DFT results

Crystal  Space group  Functional  Result
monoclinic Ag2PuO4  P2/m, No. 10  DFT-r2SCAN  electron effective mass for density of states calculations 9.0 mₑ; effective density of states in the conduction band at 300 K 6.8e+20 cm^-3; energy separation to the next conduction band of the same spin 0.23 eV; energy distance to the bottom of the conduction band of opposite spin 0.52 eV; effective mass (holes) 1.5 mₑ; m_dh* 0.97 mₑ
trigonal Rb3GdV2O8  P-3m1, No. 164  DFT-r2SCAN  electron effective mass for density of states calculations 1.5 mₑ; effective density of states in the conduction band at 300 K 4.7e+19 cm^-3; energy separation to the next conduction band of the same spin 0.00 eV; energy distance to the bottom of the conduction band of opposite spin 0.12 eV; effective mass (holes) 5.4 mₑ; m_dh* 13 mₑ
Mn3V2O8  Cmce  r2SCAN+U  electron effective mass for density of states calculations 9.2 mₑ; effective density of states in the conduction band at 300 K 7e+20 cm^-3; energy separation to the next conduction band of the same spin 0.00 eV; energy distance to the bottom of the conduction band of opposite spin 0.09 eV; effective mass (holes) 4.6 mₑ; m_dh* 4.1 mₑ
tetragonal Fr4TcO5  I4, No. 79  DFT-r2SCAN  electron effective mass for density of states calculations 4.2 mₑ; effective density of states in the conduction band at 300 K 2.2e+20 cm^-3; energy separation to the next conduction band of the same spin 0.06 eV; energy distance to the bottom of the conduction band of opposite spin 0.26 eV; effective mass (holes) 10 mₑ; m_dh* 4.9 mₑ
triclinic C23H14O3  P-1, No. 2  r2SCAN+rVV10  electron effective mass for density of states calculations 9.6 mₑ; effective density of states in the conduction band at 300 K 7.5e+20 cm^-3; CB1–CB2 separation 0.00 eV; effective mass (holes) 13 mₑ; m_dh* 9.9 mₑ; valence-band effective DOS at 300 K 7.8e+20 cm^-3
MgSO4  I41/amd  DFT-r2SCAN  electron effective mass for density of states calculations 0.48 mₑ; effective density of states in the conduction band at 300 K 8.4e+18 cm^-3; CB1–CB2 separation 1.75 eV; effective mass (holes) 2.8 mₑ; m_dh* 3.7 mₑ; valence-band effective DOS at 300 K 1.8e+20 cm^-3
orthorhombic C5H6O3  P2_12_12_1, No. 19  r2SCAN+rVV10  electron effective mass for density of states calculations 8.8 mₑ; effective density of states in the conduction band at 300 K 6.5e+20 cm^-3; CB1–CB2 separation 0.00 eV; effective mass (holes) 16 mₑ; m_dh* 14 mₑ; valence-band effective DOS at 300 K 1.4e+21 cm^-3
orthorhombic BiO2  Pmc2_1, No. 26  DFT-r2SCAN  electron effective mass for density of states calculations 1.7 mₑ; effective density of states in the conduction band at 300 K 5.5e+19 cm^-3; CB1–CB2 separation 0.04 eV; effective mass (holes) 3.6 mₑ; m_dh* 4.1 mₑ; valence-band effective DOS at 300 K 2.1e+20 cm^-3
Rb2PbHg2Te4  C2/m  r2SCAN+rVV10  electron effective mass for density of states calculations 0.72 mₑ; effective density of states in the conduction band at 300 K 1.5e+19 cm^-3; CB1–CB2 separation 0.36 eV; effective mass (holes) 0.76 mₑ; m_dh* 2.5 mₑ; valence-band effective DOS at 300 K 9.8e+19 cm^-3
CsIClF  R3m  r2SCAN+rVV10  electron effective mass for density of states calculations 2.2 mₑ; effective density of states in the conduction band at 300 K 8e+19 cm^-3; CB1–CB2 separation 3.20 eV; effective mass (holes) 2.1 mₑ; m_dh* 5.7 mₑ; valence-band effective DOS at 300 K 3.5e+20 cm^-3
monoclinic C10H18O2  P2_1, No. 4  r2SCAN+rVV10  electron effective mass for density of states calculations 11 mₑ; effective density of states in the conduction band at 300 K 9.2e+20 cm^-3; CB1–CB2 separation 0.00 eV; effective mass (holes) 10 mₑ; m_dh* 13 mₑ; valence-band effective DOS at 300 K 1.2e+21 cm^-3
orthorhombic RbPb2NpCl8  Pmmm, No. 47  r2SCAN+rVV10  electron effective mass for density of states calculations 12 mₑ; effective density of states in the conduction band at 300 K 1e+21 cm^-3; energy separation to the next conduction band of the same spin 0.01 eV; energy distance to the bottom of the conduction band of opposite spin 0.05 eV; effective mass (holes) 17 mₑ; m_dh* 11 mₑ
trigonal NaNd(SO4)2·H2O  P3_121, No. 152  DFT-r2SCAN  electron effective mass for density of states calculations 0.58 mₑ; effective density of states in the conduction band at 300 K 1.1e+19 cm^-3; CB1–CB2 separation 0.29 eV; effective mass (holes) 11 mₑ; m_dh* 15 mₑ; valence-band effective DOS at 300 K 1.5e+21 cm^-3
triclinic Mo3Te2Se7Br10  P-1, No. 2  r2SCAN+rVV10  electron effective mass for density of states calculations 4.2 mₑ; effective density of states in the conduction band at 300 K 2.2e+20 cm^-3; CB1–CB2 separation 0.00 eV; effective mass (holes) 3.1 mₑ; m_dh* 3.3 mₑ; valence-band effective DOS at 300 K 1.5e+20 cm^-3
tetragonal BiNiTaO6  P4_2nm, No. 102  r2SCAN+U  electron effective mass for density of states calculations 2.1 mₑ; effective density of states in the conduction band at 300 K 7.7e+19 cm^-3; energy separation to the next conduction band of the same spin 0.00 eV; effective mass (holes) 7.7 mₑ; m_dh* 8.4 mₑ; valence-band effective DOS at 300 K 6.1e+20 cm^-3
monoclinic Sr3Th2ZrP6  C2/m, No. 12  r2SCAN+rVV10  electron effective mass for density of states calculations 0.61 mₑ; effective density of states in the conduction band at 300 K 1.2e+19 cm^-3; CB1–CB2 separation 0.64 eV; effective mass (holes) 0.47 mₑ; m_dh* 0.76 mₑ; valence-band effective DOS at 300 K 1.6e+19 cm^-3